First-principles data

Crystal & Case & Theory & Remark & ²H quadrupole coupling C_Q (eQV_zz/h) [MHz] & EFG asymmetry parameter η \\
\hline
low-density a-InGaZnO4 model with ρ = 5.53 g·cm⁻³ & H atom (neighbours In at 1.92 Å (which has 5 O), In at 1.95 Å (5 O); nearest O at 2.85 and 2.86 Å) at an O vacancy holding two H (charge +2; as one H on metal and a hydroxyl; the missing O was bonded to 2 In and 1 Zn; nearest metals In at 2.1 Å, In at 2.1 Å, Zn at 2.6 Å, Zn at 3.6 Å and Zn at 3.6 Å) & LAK on r²SCAN geometries & such values missed their lab check, which had only other elements; a learned potential made the glass & 0.061 & 0.15 \\